DFT results

Task: estimate the r²SCAN result for a free-standing 0.46 nm thick (0001) film of Ti (space group P63/mmc) (2 atomic layers, 300 K, current along [11-20]) (remark: not checked against measurements; magnetic here, unlike the bulk, perhaps spuriously).
Answer: ballistic Landauer conductance per unit width at μ − E_F = -0.2 eV 3.13 G₀/nm, ballistic Landauer conductance per unit width at μ − E_F = -0.1 eV 2.40 G₀/nm, ballistic Landauer conductance per unit width at μ − E_F = +0.1 eV 2.71 G₀/nm and ballistic Landauer conductance per unit width at μ − E_F = +0.2 eV 2.92 G₀/nm

Task: estimate the RPBE on rescaled r2SCAN geometries result for a freestanding 0.43-nm-thick (10-11)-oriented thin film of niobium disilicide (NbSi₂) (space group P6₂22) (11 atomic layers, both faces Si-terminated and cut 0.67 Å above the next Si layer, 300 K, current along [11-2-3]) (remark: not checked against measurements; the relaxation wasn't fully converged; functionals differ widely on its moments; very sensitive to the Fermi level).
Answer: ballistic Landauer conductance per unit width at μ − E_F = -0.2 eV 2.01 G₀/nm, ballistic Landauer conductance per unit width at μ − E_F = -0.1 eV 1.66 G₀/nm, ballistic Landauer conductance per unit width at μ − E_F = +0.1 eV 2.05 G₀/nm and ballistic Landauer conductance per unit width at μ − E_F = +0.2 eV 1.58 G₀/nm

Q: What does r2SCAN on rescaled PBEsol geometries give for a freestanding 2.94-nm-thick (100)-oriented thin film of nickel (Ni) (space group Fm-3m) (17 atomic layers, 300 K, current along [001]) (remark: not checked against measurements)?
A: The ballistic conductance per unit width is 58.8 G₀/nm, the ballistic conductance normalised to cross-sectional area is 1.54 ×10¹⁵ S/m², the ballistic conductance per unit area relative to bulk is 0.916, the conductivity ratio σ/σ_bulk assuming equal, constant relaxation times is 0.875 and the majority-spin ballistic conductance fraction G_maj/(G_maj + G_min) is 33 %.

Task: estimate the RPBE on rescaled r2SCAN geometries result for a freestanding 0.19-nm-thick (100)-oriented thin film of AlMo₃ (space group Pm-3n) (1 atomic layer, both faces Al/Mo-terminated, 300 K, current along the less conductive in-plane <100> axis) (remark: not checked against measurements; functionals differ widely on its moments).
Answer: ballistic Landauer conductance per unit width at μ − E_F = +0.1 eV 2.49 G₀/nm and ballistic Landauer conductance per unit width at μ − E_F = +0.2 eV 3.71 G₀/nm

Task: estimate the r²SCAN result for a freestanding 0.45-nm-thick (100)-oriented thin film of tantalum carbide (TaC) (space group Fm-3m) (2 atomic layers, 300 K, current along [011]) (remark: not checked against measurements).
Answer: ballistic conductance per unit width 6.15 G₀/nm, ballistic conductance normalised to cross-sectional area 1.07 ×10¹⁵ S/m², ballistic conductance per unit area relative to bulk 0.994 and conductivity ratio σ/σ_bulk assuming equal, constant relaxation times 0.811

Q: What does PBEsol on rescaled r2SCAN geometries give for a freestanding 0.47-nm-thick (110)-oriented thin film of tantalum nitride (TaN) (space group Fm-3m) (3 atomic layers, 300 K, current along [001]) (remark: not checked against measurements; functionals differ widely on its moments)?
A: The ballistic conductance per unit width is 6.28 G₀/nm, the ballistic conductance normalised to cross-sectional area is 1.05 ×10¹⁵ S/m², the ballistic conductance per unit area relative to bulk is 0.699 and the conductivity ratio σ/σ_bulk assuming equal, constant relaxation times is 0.404.

Task: estimate the RPBE on rescaled r2SCAN geometries result for a free-standing 1.82 nm thick (001) film of HfSi2 (space group Cmcm) (10 atomic layers, 300 K, current along [1-10]) (remark: not checked against measurements).
Answer: ballistic Landauer conductance per unit width at μ − E_F = -0.2 eV 5.86 G₀/nm, ballistic Landauer conductance per unit width at μ − E_F = -0.1 eV 5.46 G₀/nm, ballistic Landauer conductance per unit width at μ − E_F = +0.1 eV 2.78 G₀/nm and ballistic Landauer conductance per unit width at μ − E_F = +0.2 eV 1.86 G₀/nm

Q: What does r²SCAN give for a freestanding 1.31-nm-thick (110)-oriented thin film of Al₃Ru₂ (space group I4/mmm) (6 atomic layers, 300 K, current along [1-10]) (remark: not checked against measurements)?
A: The ballistic Landauer conductance per unit width at μ − E_F = -0.2 eV is 8.89 G₀/nm, the ballistic Landauer conductance per unit width at μ − E_F = -0.1 eV is 8.58 G₀/nm, the ballistic Landauer conductance per unit width at μ − E_F = +0.1 eV is 7.05 G₀/nm and the ballistic Landauer conductance per unit width at μ − E_F = +0.2 eV is 5.62 G₀/nm.

Task: estimate the r²SCAN result for a freestanding 0.31-nm-thick (010)-oriented thin film of rhodium silicide (RhSi) (space group Pnma) (2 atomic layers, 300 K, current along [001]) (remark: not checked against measurements; very sensitive to the Fermi level).
Answer: ballistic conductance per unit width 1.70 G₀/nm, ballistic conductance normalised to cross-sectional area 0.427 ×10¹⁵ S/m², ballistic conductance per unit area relative to bulk 1.78 and conductivity ratio σ/σ_bulk assuming equal, constant relaxation times 1.73

Task: estimate the r²SCAN result for a free-standing 0.67 nm thick (100) film of NbP (space group I41md) (4 atomic layers, with 2.6 N atoms/nm² adsorbed in an ordered layer on the top face, 300 K, current along [010]) (remark: not checked against measurements; magnetic here, unlike the bulk, perhaps spuriously; functionals differ widely on its moments).
Answer: ballistic Landauer conductance per unit width at μ − E_F = -0.2 eV 2.70 G₀/nm, ballistic Landauer conductance per unit width at μ − E_F = -0.1 eV 2.90 G₀/nm, ballistic Landauer conductance per unit width at μ − E_F = +0.1 eV 2.68 G₀/nm and ballistic Landauer conductance per unit width at μ − E_F = +0.2 eV 2.90 G₀/nm

Task: estimate the PBEsol + non-self-consistent spin-orbit coupling on rescaled r2SCAN geometries result for a free-standing 0.86 nm thick (010) film of PdSi (space group Pnma) (5 atomic layers, 300 K, current along [001]) (remark: not checked against measurements).
Answer: ballistic conductance per unit width 3.77 G₀/nm, ballistic conductance normalised to cross-sectional area 0.340 ×10¹⁵ S/m², ballistic conductance per unit area relative to bulk 0.737 and conductivity ratio σ/σ_bulk assuming equal, constant relaxation times 0.369

Task: estimate the RPBE on rescaled r2SCAN geometries result for a freestanding 1.05-nm-thick (11-20)-oriented thin film of Al₃Pd₂ (space group P-3m1) (5 atomic layers, 300 K, current along [1-100]) (remark: not checked against measurements).
Answer: ballistic conductance per unit width 6.55 G₀/nm, ballistic conductance normalised to cross-sectional area 0.475 ×10¹⁵ S/m², ballistic conductance per unit area relative to bulk 0.848 and conductivity ratio σ/σ_bulk assuming equal, constant relaxation times 0.519

Q: What does PBEsol + non-self-consistent spin-orbit coupling on rescaled r2SCAN geometries give for a freestanding 0.46-nm-thick (10-10)-oriented thin film of Al₃Ir (space group P6₃/mmc) (4 atomic layers, both faces Al-terminated, 300 K, current along [1-210]) (remark: not checked against measurements; partly reconstructed from the ideal cut)?
A: The ballistic Landauer conductance per unit width at μ − E_F = -0.2 eV is 3.70 G₀/nm, the ballistic Landauer conductance per unit width at μ − E_F = -0.1 eV is 3.22 G₀/nm, the ballistic Landauer conductance per unit width at μ − E_F = +0.1 eV is 3.15 G₀/nm and the ballistic Landauer conductance per unit width at μ − E_F = +0.2 eV is 2.92 G₀/nm.

Q: What does RPBE on rescaled r2SCAN geometries give for a free-standing 2.88 nm thick (101) film of Al3Ti (space group I4/mmm) (D022 structure, 33 atomic layers, both faces Al-terminated and cut 0.87 Å above the next Al layer, 300 K, current along [1-1-1]) (remark: not checked against measurements)?
A: The ballistic conductance per unit width is 15.3 G₀/nm, the ballistic conductance normalised to cross-sectional area is 0.406 ×10¹⁵ S/m², the ballistic conductance per unit area relative to bulk is 0.808 and the conductivity ratio σ/σ_bulk assuming equal, constant relaxation times is 0.661.

Q: What does RPBE on rescaled r2SCAN geometries give for a free-standing 1.24 nm thick (111) film of TiSi2 (space group Fddd) (with a the shortest axis and c the longest, 20 atomic layers, both faces Si-terminated and cut 0.28 Å above the next Si layer, with 4.4 F atoms/nm² adsorbed in an ordered layer on the top face, 300 K, current along [1-10]) (remark: not checked against measurements)?
A: The ballistic conductance per unit width is 6.75 G₀/nm, the ballistic conductance normalised to cross-sectional area is 0.418 ×10¹⁵ S/m², the ballistic conductance per unit area relative to bulk is 0.681 and the conductivity ratio σ/σ_bulk assuming equal, constant relaxation times is 0.300.

Task: estimate the r²SCAN result for a freestanding 0.44-nm-thick (100)-oriented thin film of osmium monosilicide (OsSi) (space group Pm-3m) (3 atomic layers, both faces Si-terminated, 300 K, current along [011]) (remark: not checked against measurements).
Answer: ballistic Landauer conductance per unit width at μ − E_F = -0.2 eV 4.62 G₀/nm, ballistic Landauer conductance per unit width at μ − E_F = -0.1 eV 4.36 G₀/nm, ballistic Landauer conductance per unit width at μ − E_F = +0.1 eV 5.05 G₀/nm and ballistic Landauer conductance per unit width at μ − E_F = +0.2 eV 4.97 G₀/nm

Q: What does RPBE on rescaled r2SCAN geometries give for a freestanding 1.85-nm-thick (111)-oriented thin film of AlSc (space group Pm-3m) (19 atomic layers, both faces Al-terminated, 300 K, current along [10-1]) (remark: not checked against measurements)?
A: The ballistic Landauer conductance per unit width at μ − E_F = -0.2 eV is 6.62 G₀/nm, the ballistic Landauer conductance per unit width at μ − E_F = -0.1 eV is 6.35 G₀/nm, the ballistic Landauer conductance per unit width at μ − E_F = +0.1 eV is 4.65 G₀/nm and the ballistic Landauer conductance per unit width at μ − E_F = +0.2 eV is 6.62 G₀/nm.

Task: estimate the RPBE on rescaled r2SCAN geometries result for a free-standing 1.14 nm thick (110) film of WSi2 (space group I4/mmm) (5 atomic layers, with 5.6 O atoms/nm² adsorbed in an ordered layer on the top face, 300 K, current along [1-1-1]) (remark: not checked against measurements).
Answer: ballistic Landauer conductance per unit width at μ − E_F = -0.2 eV 6.44 G₀/nm, ballistic Landauer conductance per unit width at μ − E_F = -0.1 eV 6.06 G₀/nm, ballistic Landauer conductance per unit width at μ − E_F = +0.1 eV 4.88 G₀/nm and ballistic Landauer conductance per unit width at μ − E_F = +0.2 eV 4.68 G₀/nm

Task: estimate the PBEsol on rescaled r2SCAN geometries result for a freestanding 1.22-nm-thick (100)-oriented thin film of AlPt (space group P2₁3) (10 atomic layers, both faces Al/Pt-terminated and cut 0.92 Å above the next Al/Pt layer, with 4.2 H atoms/nm² adsorbed in an ordered layer on the top face, 300 K, current along the more conductive in-plane <100> axis) (remark: not checked against measurements).
Answer: ballistic conductance per unit width 4.88 G₀/nm, ballistic conductance normalised to cross-sectional area 0.311 ×10¹⁵ S/m², ballistic conductance per unit area relative to bulk 1.49, conductivity ratio σ/σ_bulk assuming equal, constant relaxation times 1.41 and ballistic conductance ratio G/G_clean (same crystallographic direction) 0.975

Q: What does PBEsol on rescaled r2SCAN geometries give for a free-standing 1.75 nm thick (0001) film of TaSi2 (space group P6222) (8 atomic layers, 300 K, current along [10-10]) (remark: not checked against measurements)?
A: The ballistic Landauer conductance per unit width at μ − E_F = -0.2 eV is 8.76 G₀/nm, the ballistic Landauer conductance per unit width at μ − E_F = -0.1 eV is 10.0 G₀/nm, the ballistic Landauer conductance per unit width at μ − E_F = +0.1 eV is 10.0 G₀/nm and the ballistic Landauer conductance per unit width at μ − E_F = +0.2 eV is 10.2 G₀/nm.

Task: estimate the RPBE on rescaled r2SCAN geometries result for a freestanding 0.39-nm-thick (010)-oriented thin film of AlCu₃ (space group Pmmn) (with the a axis shorter than b, 3 atomic layers, both faces Al/Cu-terminated, 300 K, current along [100]) (remark: not checked against measurements).
Answer: ballistic Landauer conductance per unit width at μ − E_F = -0.2 eV 6.46 G₀/nm, ballistic Landauer conductance per unit width at μ − E_F = -0.1 eV 6.60 G₀/nm, ballistic Landauer conductance per unit width at μ − E_F = +0.1 eV 5.47 G₀/nm and ballistic Landauer conductance per unit width at μ − E_F = +0.2 eV 4.91 G₀/nm

Task: estimate the PBEsol on rescaled r2SCAN geometries result for a freestanding 1.18-nm-thick (111)-oriented thin film of molybdenum (Mo) (space group Im-3m) (13 atomic layers, with 5.8 F atoms/nm² adsorbed in an ordered layer on the top face, 300 K, current along [1-21]) (remark: not checked against measurements).
Answer: ballistic Landauer conductance per unit width at μ − E_F = -0.2 eV 6.91 G₀/nm, ballistic Landauer conductance per unit width at μ − E_F = -0.1 eV 7.17 G₀/nm, ballistic Landauer conductance per unit width at μ − E_F = +0.1 eV 7.42 G₀/nm and ballistic Landauer conductance per unit width at μ − E_F = +0.2 eV 5.44 G₀/nm

Q: What does PBEsol on rescaled r2SCAN geometries give for a freestanding 0.49-nm-thick (0001)-oriented thin film of ditantalum nitride (Ta₂N) (space group P-3m1) (3 atomic layers, both faces Ta-terminated and cut 1.26 Å above the next N layer, 300 K, current along [11-20]) (remark: not checked against measurements)?
A: The ballistic conductance per unit width is 5.54 G₀/nm, the ballistic conductance normalised to cross-sectional area is 0.881 ×10¹⁵ S/m², the ballistic conductance per unit area relative to bulk is 1.27 and the conductivity ratio σ/σ_bulk assuming equal, constant relaxation times is 1.22.

Task: estimate the PBEsol on rescaled r2SCAN geometries result for a freestanding 0.68-nm-thick (11-20)-oriented thin film of ruthenium (Ru) (space group P6₃/mmc) (5 atomic layers, with 5 Cl atoms/nm² adsorbed in an ordered layer on the top face, 300 K, current along [0001]) (remark: not checked against measurements; functionals differ widely on its moments).
Answer: ballistic conductance per unit width 8.91 G₀/nm, ballistic conductance normalised to cross-sectional area 1.03 ×10¹⁵ S/m², ballistic conductance per unit area relative to bulk 0.606, conductivity ratio σ/σ_bulk assuming equal, constant relaxation times 0.211 and ballistic conductance ratio G/G_clean (same crystallographic direction) 0.718